Within LAK on r2SCAN geometries, an O atom (bonded to 4 In at 2.07 to 2.21 Å) in amorphous In-Ga oxide (In:Ga = 1:1) (defect-free, quenched sample 7) (remark: such values missed their lab check; a learned potential made the glass) is found to have a ¹⁷O QCC (C_Q) of 1.60 MHz.